compound; case; theory; remark; Hf Bader charge [e]; net Bader charge of all ligands [e]; outward displacement of the Hf atom [angstrom]; shortest Hf–surface bond length [angstrom]; residual coordination number of the Hf atom to the surface
chlorinated m-HfO2(-111), Cl areal density 9.2 × 10¹⁴ cm⁻²; top Hf atom (originally bonded to 4 O and 3 Cl) carrying 1 en (en = ethylenediamine), 1.31 nm² supercell; r²SCAN+rVV10; includes the strain of a crowded layer; 2.50; 0.23; 3.33; 2.52; 4
HfO2(-111) (monoclinic, fluorinated surface, 18.3 F/nm²); top Hf atom (originally bonded to already come out onto the surface, 6.3 Å from its site, and has 6 F) carrying 3 HCOO (the surface has 3 F fewer), on a reconstructed surface, cell area 1.31 nm²; r²SCAN+rVV10; "the surface has many rebuilt forms, and lower ones may exist; the surface is metastable, as it has a lower form"; 2.85; -2.06; -0.06; 2.05; 2
amorphous form of HfF4; top Hf atom (originally bonded to 6 F) carrying 2 acac (the surface has 2 F fewer), 1.39 nm² supercell; r²SCAN+rVV10; "a state may be metastable; one site of one small amorphous model"; 2.84; -1.12; 0.37; 2.13; 3